Simulation summary

crystal & system & method & remark & result \\
\hline
methylated a-SiO$_{2}$ (SiOCH model) with 2.8 Si-CH$_{3}$ and 1.4 OH per nm² & reaction [C2H3O2]* + RuCp2 → C5H5* + [C2H3O2]Ru(C5H5) (RuCp2 = bis(cyclopentadienyl)ruthenium) at a full inhibitor layer of acetic acid (bound by AcOH + OH* → C2H3O2* + H2O; 0.7 per nm²), 1.45 nm² cell, gas at 10 Pa & transition-state theory on rev-vdW-DF2//r2SCAN+rVV10 & not checked against measurements; a higher saddle may lie on the way; from a constrained structure, not a true saddle; one patch of a glass that a learned potential made; the slab may have a lower form; with estimated vibrations & log10 of the rate constant of the reaction from the adsorbed state in s⁻¹ (250 °C) -20.9 \\
amorphous Si3N4 with 4.3 NH2 and 4.3 NH per nm² & reaction N-[C3H7Cl2Si]* + HfCp(NMe2)3 → N-Hf(C5H5)(NMe2)2* + [C3H7Cl2Si]NMe2 (HfCp(NMe2)3 = (cyclopentadienyl)tris(dimethylamido)hafnium) at a full inhibitor layer of trichloro(propyl)silane (bound by Si(nPr)Cl3 + H* → SiC3H7Cl2* + HCl; 2.6 per nm²), 1.16 nm² cell, gas at 10 Pa & transition-state theory on rev-vdW-DF2//r2SCAN+rVV10 & not checked against measurements; from a constrained structure, not a true saddle; its edge-sharing tetrahedra may be unusually reactive; one patch of a glass that a learned potential made; the slab has a lower form; with estimated vibrations & log10 of the rate constant of the reaction from the adsorbed state in s⁻¹ (250 °C) -57.9 \\
amorphous HfO$_{2}$ surface with an OH density of 6.7 nm⁻² & reaction HfCl4 → HfCl3* + Cl* at a full inhibitor layer of trimethoxy(phenyl)silane (bound by SiPh(OMe)3 + H* → SiC8H11O2* + CH4O; 2.5 per nm²), 1.19 nm² cell, gas at 10 Pa & transition-state theory on ωB97M-V//r2SCAN+rVV10 & not checked against measurements; an unconfirmed saddle; one patch of a glass that a learned potential made; with estimated vibrations & log10 of the rate constant of the reaction from the adsorbed state in s⁻¹ (250 °C) -6.0 \\
amorphous Al$_{2}$O$_{3}$ surface with an OH density of 7.2 nm⁻² & reaction O-H* + MoCl5 → O-MoCl4* + HCl at a full inhibitor layer of butyl(dimethylamino)dimethylsilane (bound by SiMe2(nBu)(NMe2) + H* → SiC6H15* + C2H7N; 2.7 per nm²), 1.11 nm² cell, gas at 10 Pa & transition-state theory on rev-vdW-DF2//r2SCAN+rVV10 & not checked against measurements; a higher saddle may lie on the way; from a constrained structure, not a true saddle; one patch of a glass that a learned potential made; the slab has a lower form; with estimated vibrations & log10 of the rate constant of the reaction from the adsorbed state in s⁻¹ (400 °C) -13.1 \\